Calculated properties

crystal & system & functional & remark & thermochemical threshold at 0 K [eV] \\
\hline
the gas-phase dissociative electron attachment e⁻ + WOCl → WO⁻ + Cl & - & B2GP-PLYP-D3(BJ)//ωB97X-D3(BJ) & not checked against measurements & 3.63 \\
the gas-phase dissociative electron attachment e⁻ + W(PF3)3 → W(PF3)2 + PF3⁻ & - & r2SCAN-D4//ωB97X-D3(BJ) & not checked against measurements & 3.17 \\
gas-phase dissociative ionization e⁻ + InH2(hmds) → InH(hmds)⁺ + H + 2 e⁻ & hmds: bis(trimethylsilyl)amido & B2GP-PLYP-D3(BJ)//ωB97X-D3(BJ) & not checked against measurements & 8.74 \\
dissociative electron ionisation of isolated ZnH(OH) (products: ZnH, OH⁺, 2 e⁻) & - & CCSD(T)//ωB97X-D3(BJ) & not checked against measurements & 17.42 \\
gas-phase dissociative electron attachment e⁻ + Ga(OEt)3 → Ga(OEt)2 + OEt⁻ & - & PBE0-D3(BJ)//ωB97X-D3(BJ) & not checked against measurements & 2.03 \\
the gas-phase dissociative electron attachment e⁻ + ZnMe(O2CH) → ZnMe⁻ + O2CH & - & CCSD(T)//ωB97X-D3(BJ) & not checked against measurements & 4.07 \\
NiF + O⁻ channel of DEA to gaseous NiOF & - & ωB97M-V//ωB97X-D3(BJ) & not checked against measurements; unsure, as CCSD(T) disagrees & 2.20 \\
gas-phase dissociative ionization e⁻ + c-C5H10 → C5H9 (SMILES [CH]1CCCC1) + H⁺ + 2 e⁻ & parent molecule: cyclopentane & B2GP-PLYP-D3(BJ)//ωB97X-D3(BJ) & this method's mean absolute error is over its lab check's limit & 17.56 \\
formation of the GeH2Br⁺/Br⁻ ion pair in electron collisions with free GeH2Br2 molecules & - & ωB97M-V//ωB97X-D3(BJ) & not checked against measurements & 7.95 \\
gas-phase ion-pair formation e⁻ + YH(NHMe)2 → YH(NHMe)⁻ + NHMe⁺ (rearranged) + e⁻ & - & r2SCAN-D4//ωB97X-D3(BJ) & not checked against measurements & 9.29 \\
gas-phase dissociative ionization e⁻ + MoO2Cl(OiPr) → MoO2Cl + OiPr⁺ (rearranged) + 2 e⁻ & - & PBE0-D3(BJ)//ωB97X-D3(BJ) & not checked against measurements & 9.86 \\
process SiBr2I(g) + e⁻ → SiBrI(g) + Br⁺(g) + 2e⁻ & - & PBE0-D3(BJ)//ωB97X-D3(BJ) & not checked against measurements & 14.16 \\
gas-phase dissociative ionization e⁻ + GaMe(OiPr) → Ga(OiPr)⁺ + CH3 + 2 e⁻ & - & ωB97M-V//ωB97X-D3(BJ) & not checked against measurements & 9.69 \\
process MoO2I(g) + e⁻ → MoOI(g) + O⁺(g) + 2e⁻ & - & r2SCAN-D4//ωB97X-D3(BJ) & not checked against measurements & 20.16 \\
the gas-phase dissociative ionization e⁻ + TiCl2(OMe)2 → TiCl(OMe)2 + Cl⁺ + 2 e⁻ & - & B2GP-PLYP-D3(BJ)//ωB97X-D3(BJ) & not checked against measurements & 17.15 \\
MoBr4 + Br⁻ channel of DEA to gaseous MoBr5 & - & PBE0-D3(BJ)//ωB97X-D3(BJ) & not checked against measurements & -2.00 \\
gas-phase reaction e + Sb(OH) → OH⁺ + Sb + 2e & - & PBE0-D3(BJ)//ωB97X-D3(BJ) & not checked against measurements & 15.95 \\
formation of the SiO⁺/Cl⁻ ion pair in electron collisions with free SiOCl molecules & - & PBE0-D3(BJ)//ωB97X-D3(BJ) & not checked against measurements & 9.96 \\
process TiCl(NH2)(g) + e⁻ → Ti(NH2)(g) + Cl⁺(g) + 2e⁻ & - & r2SCAN-D4//ωB97X-D3(BJ) & not checked against measurements & 18.12 \\
the gas-phase dissociative ionization e⁻ + SiEtF3 → SiEtF2 + F⁺ + 2 e⁻ & - & B2GP-PLYP-D3(BJ)//ωB97X-D3(BJ) & not checked against measurements & 24.34 \\
GeF2 + Br⁻ channel of DEA to gaseous GeF2Br & - & CCSD(T)//ωB97X-D3(BJ) & not checked against measurements & -2.25 \\
gas-phase dissociative ionization e⁻ + ScCl2(OMe) → ScCl2 + OCH3⁺ (rearranged) + 2 e⁻ & - & r2SCAN-D4//ωB97X-D3(BJ) & not checked against measurements & 12.43 \\
formation of the MoHCl2⁺/Cl⁻ ion pair in electron collisions with free MoHCl3 molecules & - & r2SCAN-D4//ωB97X-D3(BJ) & not checked against measurements & 9.13 \\
the gas-phase ion-pair formation e⁻ + Fe(CO)4(OH2) → Fe(CO)4⁻ + H2O⁺ + e⁻ & - & r2SCAN-D4//ωB97X-D3(BJ) & not checked against measurements; the double hybrid and the other functionals disagree & 10.28 \\
the gas-phase dissociative electron attachment e⁻ + CH2FCH=CH2 → C2H3⁻ + CH2F & parent molecule: 3-fluoropropene & r2SCAN-D4//ωB97X-D3(BJ) & not checked against measurements & 3.52 \\
the gas-phase dissociative electron attachment e⁻ + dmap → (CH3)2NCH2CHCH3 + O⁻ & parent molecule: 1-dimethylamino-2-propoxyl radical & r2SCAN-D4//ωB97X-D3(BJ) & not checked against measurements & 2.73 \\
fragmentation of a free PtCl molecule into Pt⁺ + Cl⁻ by inelastic electron scattering & - & B2GP-PLYP-D3(BJ)//ωB97X-D3(BJ) & not checked against measurements & 8.66 \\
YI + I⁻ channel of DEA to gaseous YI2 & - & CCSD(T)//ωB97X-D3(BJ) & not checked against measurements & 0.49 \\
gas-phase negative ion formation via e⁻ + O3 → O2⁻ + O & parent molecule: ozone & ωB97M-V//ωB97X-D3(BJ) & not checked against measurements; spin-contaminated & 0.30 \\
formation of the AlF2⁺/F⁻ ion pair in electron collisions with free AlF3 molecules & - & PBE0-D3(BJ)//ωB97X-D3(BJ) & not checked against measurements & 11.94 \\
gas-phase ion-pair formation e⁻ + Mo(CO)2(CNMe) → Mo(CO)2⁺ + CNMe⁻ (as loosely held pieces) + e⁻ & CNMe: methyl isocyanide & B2GP-PLYP-D3(BJ)//ωB97X-D3(BJ) & not checked against measurements & 10.05 \\
gas-phase dissociative ionization e⁻ + BH(NMe2) → BH + NMe2⁺ + 2 e⁻ & - & PBE0-D3(BJ)//ωB97X-D3(BJ) & not checked against measurements; a ground state's spin is unsure; the ion is taken intact, though it has a lower isomer & 13.58 \\